Simulation summary

r²SCAN+rVV10 predicts that a free-standing (010) film of 5 cation layers cut from non-polar orthorhombic (Pbcn) Hf0.5Zr0.5O2 (indexed on a 4.9 × 5.7 × 5.2 Å cell, Hf and Zr in alternate planes, bare) (remark: not checked against measurements) has an average net cation charge from Bader analysis in cation layer 1, counted from the termination with the higher vacuum level of 2.60 e, an average net cation charge from Bader analysis in cation layer 2, counted from the termination with the higher vacuum level of 2.67 e, an average net cation charge from Bader analysis in cation layer 3, counted from the termination with the higher vacuum level of 2.68 e, an average net cation charge from Bader analysis in cation layer 4, counted from the termination with the higher vacuum level of 2.67 e and an average net cation charge from Bader analysis in cation layer 5, counted from the termination with the higher vacuum level of 2.60 e.